Hf₄C₂AsS (P-6m2), uniaxial [0001] strain of -0.5% by SCAN+rVV10 => density of states within about 0.2 eV of the Fermi level 0.328 states/eV per atom
Y₃Pd₃Zn₂Cd (Amm2) by r²SCAN => density of states within about 0.2 eV of the Fermi level 0.673 states/eV per atom